Calculated properties

Calculations on Nb3Si [I-4] (-2.25% biaxial strain in the (001) plane) with DFT-PBE yield a strain perpendicular to the (001) plane of 2.096 %.